Tin-site gold in rutile tin dioxide (P42/mnm, no. 136) (defects of charge +1 at 1 × 10²⁰ cm⁻³, no scattering by free electrons or holes) was studied in r2SCAN + T-matrix and Boltzmann transport (remark: this method missed its lab check on dopants that give free carriers; the defect's scattering is probably a little low), where its average phonon-defect scattering rate at 1.5 THz equals 0.80 ns⁻¹, its average phonon-defect scattering rate at 2 THz equals 2.6 ns⁻¹, its average phonon-defect scattering rate at 3 THz equals 15 ns⁻¹, its average phonon-defect scattering rate at 4 THz equals 45 ns⁻¹, its average phonon-defect scattering rate at 6 THz equals 54 ns⁻¹ and its average phonon-defect scattering rate at 8 THz equals 60 ns⁻¹.
Silicon-site lead in 3C-silicon carbide (defect conc. 1E20/cm³, charge 0) was studied in PBEsol (partly with r2SCAN force constants) + T-matrix and Boltzmann transport (remark: the same calculation in r2SCAN missed its lab check; from a small supercell, whose images affect the defect strongly), where its average phonon-defect scattering rate at 2 THz equals 8.1 ns⁻¹, its average phonon-defect scattering rate at 3 THz equals 560 ns⁻¹, its average phonon-defect scattering rate at 4 THz equals 230 ns⁻¹, its average phonon-defect scattering rate at 6 THz equals 59 ns⁻¹, its average phonon-defect scattering rate at 8 THz equals 67 ns⁻¹ and its average phonon-defect scattering rate at 12 THz equals 73 ns⁻¹.
Within HSE06 (partly with r2SCAN force constants) + T-matrix and Boltzmann transport, zinc-site antimony in indium gallium zinc oxide (R3m, no. 160) (ordered approximant, net defect charge +3 e, 1×10²⁶ defects/m³, e-ph scattering omitted) (remark: the same calculation in r2SCAN missed its lab check on dopants that give free carriers; the defect's scattering is probably a little low; the real, disordered material conducts heat much less well) is found to have an average phonon-defect scattering rate at 0.5 THz of 0.086 ns⁻¹, an average phonon-defect scattering rate at 1 THz of 1.5 ns⁻¹, an average phonon-defect scattering rate at 1.5 THz of 11 ns⁻¹, an average phonon-defect scattering rate at 2 THz of 73 ns⁻¹, an average phonon-defect scattering rate at 3 THz of 85 ns⁻¹ and an average phonon-defect scattering rate at 4 THz of 110 ns⁻¹.
Oxygen-site phosphorus in bromellite (beryllium oxide) (charge 0, 1 unpaired e⁻, defect conc. 1E20/cm³) was studied in PBEsol (partly with r2SCAN force constants) + T-matrix and Boltzmann transport (remark: the same calculation in r2SCAN missed its lab check; leaves out scattering by the defect's spin or reorientation; the change in the bonds probably reaches beyond the atoms calculated; from a small supercell, whose images affect the defect strongly; rough, as an atom is too loosely held to be harmonic), where its average phonon-defect scattering rate at 3 THz equals 33 ns⁻¹, its average phonon-defect scattering rate at 4 THz equals 33 ns⁻¹, its average phonon-defect scattering rate at 6 THz equals 120 ns⁻¹, its average phonon-defect scattering rate at 8 THz equals 210 ns⁻¹, its average phonon-defect scattering rate at 12 THz equals 150 ns⁻¹ and its average phonon-defect scattering rate at 16 THz equals 150 ns⁻¹.
Oxygen-site fluorine in β-gallium oxide (C2/m, no. 12) (1 × 10²⁰ defects per cm³ in charge state +1, on the three-coordinate oxygen site next to two octahedrally coordinated gallium atoms, excluding scattering by free carriers) was studied in PBEsol (partly with r2SCAN force constants) + T-matrix and Boltzmann transport (remark: the same calculation in r2SCAN missed its lab check on dopants that give free carriers; the defect's scattering is probably a little low), where its average phonon-defect scattering rate at 1.5 THz equals 0.62 ns⁻¹, its average phonon-defect scattering rate at 2 THz equals 2.7 ns⁻¹, its average phonon-defect scattering rate at 3 THz equals 18 ns⁻¹, its average phonon-defect scattering rate at 4 THz equals 29 ns⁻¹ and its average phonon-defect scattering rate at 6 THz equals 51 ns⁻¹.
Substitutional tungsten in c-silicon (charge state 0, 2 unpaired spins, defect concentration 1e20 cm⁻³) was studied in PBEsol (partly with r2SCAN force constants) + T-matrix and Boltzmann transport (remark: the same calculation in r2SCAN missed its lab check; leaves out scattering by the defect's spin or reorientation; from a small supercell, whose images affect the defect strongly), where its average phonon-defect scattering rate at 1 THz equals 2.0 ns⁻¹, its average phonon-defect scattering rate at 1.5 THz equals 42 ns⁻¹, its average phonon-defect scattering rate at 2 THz equals 530 ns⁻¹, its average phonon-defect scattering rate at 3 THz equals 140 ns⁻¹, its average phonon-defect scattering rate at 4 THz equals 140 ns⁻¹ and its average phonon-defect scattering rate at 6 THz equals 110 ns⁻¹.
Substitutional palladium in cubic diamond (carbon) (defects of charge +2 at 1 × 10²⁰ cm⁻³, no scattering by free electrons or holes) was studied in PBEsol (partly with r2SCAN force constants) + T-matrix and Boltzmann transport (remark: the same calculation in r2SCAN missed its lab check on dopants that give free carriers; from a small supercell, whose images affect the defect strongly), where its average phonon-defect scattering rate at 4 THz equals 13 ns⁻¹, its average phonon-defect scattering rate at 6 THz equals 770 ns⁻¹, its average phonon-defect scattering rate at 8 THz equals 50 ns⁻¹, its average phonon-defect scattering rate at 12 THz equals 40 ns⁻¹, its average phonon-defect scattering rate at 16 THz equals 100 ns⁻¹ and its average phonon-defect scattering rate at 24 THz equals 110 ns⁻¹.
Within HSE06 (partly with r2SCAN force constants) + T-matrix and Boltzmann transport, gallium-site titanium in zinc blende gallium arsenide (defects of charge +1 at 1 × 10²⁰ cm⁻³, no scattering by free electrons or holes) (remark: the same calculation in r2SCAN missed its lab check on dopants that give free carriers; the defect's scattering is probably a little low; from a small supercell, whose images affect the defect strongly) is found to have an average phonon-defect scattering rate at 0.5 THz of 0.053 ns⁻¹, an average phonon-defect scattering rate at 1 THz of 1.1 ns⁻¹, an average phonon-defect scattering rate at 1.5 THz of 8.1 ns⁻¹, an average phonon-defect scattering rate at 2 THz of 37 ns⁻¹, an average phonon-defect scattering rate at 3 THz of 39 ns⁻¹ and an average phonon-defect scattering rate at 4 THz of 4.9 ns⁻¹.
Within HSE06 (partly with r2SCAN force constants) + T-matrix and Boltzmann transport, oxygen-site arsenic in B4 zinc oxide (charge 0, 1 unpaired e⁻, defect conc. 1E20/cm³) (remark: the same calculation in r2SCAN missed its lab check; leaves out scattering by the defect's spin or reorientation) is found to have an average phonon-defect scattering rate at 1.5 THz of 58 ns⁻¹, an average phonon-defect scattering rate at 2 THz of 220 ns⁻¹, an average phonon-defect scattering rate at 3 THz of 83 ns⁻¹ and an average phonon-defect scattering rate at 4 THz of 77 ns⁻¹.
Within r2SCAN + T-matrix and Boltzmann transport, antimony-site fluorine in gallium antimonide-I (neutral, off-site F, vacancy–interstitial-like, defect concentration 1×10²⁰ cm⁻³) (remark: this method missed its lab check) is found to have an average phonon-defect scattering rate at 0.5 THz of 0.36 ns⁻¹, an average phonon-defect scattering rate at 1 THz of 7.7 ns⁻¹, an average phonon-defect scattering rate at 1.5 THz of 58 ns⁻¹, an average phonon-defect scattering rate at 2 THz of 93 ns⁻¹ and an average phonon-defect scattering rate at 3 THz of 110 ns⁻¹.
A carbon interstitial in wurtzite aluminum nitride (defects of charge -2 at 1 × 10²⁰ cm⁻³, no scattering by free electrons or holes) was studied in HSE06 (partly with r2SCAN force constants) + T-matrix and Boltzmann transport (remark: the same calculation in r2SCAN missed its lab check on dopants that give free carriers; the defect's scattering is probably a little low; from a small supercell, whose images affect the defect strongly), where its average phonon-defect scattering rate at 2 THz equals 1.6 ns⁻¹, its average phonon-defect scattering rate at 3 THz equals 9.7 ns⁻¹, its average phonon-defect scattering rate at 4 THz equals 40 ns⁻¹, its average phonon-defect scattering rate at 6 THz equals 210 ns⁻¹, its average phonon-defect scattering rate at 8 THz equals 150 ns⁻¹ and its average phonon-defect scattering rate at 12 THz equals 140 ns⁻¹.
Within PBEsol (partly with r2SCAN force constants) + T-matrix and Boltzmann transport, a hydrogen interstitial in B3 aluminum arsenide (defects of charge -1 at 1 × 10²⁰ cm⁻³, no scattering by free electrons or holes) (remark: the same calculation in r2SCAN missed its lab check on dopants that give free carriers; the defect's scattering is probably a little low) is found to have an average phonon-defect scattering rate at 0.5 THz of 0.026 ns⁻¹, an average phonon-defect scattering rate at 1 THz of 0.60 ns⁻¹, an average phonon-defect scattering rate at 1.5 THz of 13 ns⁻¹, an average phonon-defect scattering rate at 2 THz of 88 ns⁻¹, an average phonon-defect scattering rate at 3 THz of 62 ns⁻¹ and an average phonon-defect scattering rate at 4 THz of 54 ns⁻¹.
H on P's site in zinc-blende BP (F-43m) (neutral, H relaxed off the site, 1e20 defects/cm³) was studied in r2SCAN + T-matrix and Boltzmann transport (remark: this method missed its lab check), where its average phonon-defect scattering rate at 1.5 THz equals 0.23 ns⁻¹, its average phonon-defect scattering rate at 2 THz equals 0.75 ns⁻¹, its average phonon-defect scattering rate at 3 THz equals 4.2 ns⁻¹, its average phonon-defect scattering rate at 4 THz equals 16 ns⁻¹, its average phonon-defect scattering rate at 6 THz equals 130 ns⁻¹ and its average phonon-defect scattering rate at 8 THz equals 160 ns⁻¹.
Within PBEsol (partly with r2SCAN force constants) + T-matrix and Boltzmann transport, As on Al's site in α-Al2O3 (R-3c) (charge -2, As relaxed off the site, no free-carrier scattering, 1e20 defects/cm³) (remark: the same calculation in r2SCAN missed its lab check on dopants that give free carriers; the defect's scattering is probably a little low) is found to have an average phonon-defect scattering rate at 2 THz of 3.5 ns⁻¹, an average phonon-defect scattering rate at 3 THz of 140 ns⁻¹, an average phonon-defect scattering rate at 4 THz of 130 ns⁻¹, an average phonon-defect scattering rate at 6 THz of 310 ns⁻¹, an average phonon-defect scattering rate at 8 THz of 220 ns⁻¹ and an average phonon-defect scattering rate at 12 THz of 260 ns⁻¹.
Within r2SCAN + T-matrix and Boltzmann transport, phosphorus-site germanium in cubic indium phosphide (F-43m, no. 216) (defects of charge -1 at 1 × 10²⁰ cm⁻³, no scattering by free electrons or holes) (remark: this method missed its lab check on dopants that give free carriers; the defect's scattering is probably a little low) is found to have an average phonon-defect scattering rate at 0.5 THz of 0.014 ns⁻¹, an average phonon-defect scattering rate at 1 THz of 0.41 ns⁻¹, an average phonon-defect scattering rate at 1.5 THz of 14 ns⁻¹, an average phonon-defect scattering rate at 2 THz of 43 ns⁻¹ and an average phonon-defect scattering rate at 3 THz of 28 ns⁻¹.
Gallium-site cobalt in zinc blende gallium phosphide (q = -1, S = 3/2, without phonon–carrier scattering, n_def = 1×10²⁰ cm⁻³) was studied in PBEsol (partly with r2SCAN force constants) + T-matrix and Boltzmann transport (remark: the same calculation in r2SCAN missed its lab check on dopants that give free carriers; the defect's scattering is probably a little low; leaves out scattering by the defect's spin or reorientation; the change in the bonds probably reaches beyond the atoms calculated), where its average phonon-defect scattering rate at 0.5 THz equals 0.0023 ns⁻¹, its average phonon-defect scattering rate at 1 THz equals 0.043 ns⁻¹, its average phonon-defect scattering rate at 1.5 THz equals 0.29 ns⁻¹, its average phonon-defect scattering rate at 2 THz equals 1.7 ns⁻¹ and its average phonon-defect scattering rate at 3 THz equals 29 ns⁻¹.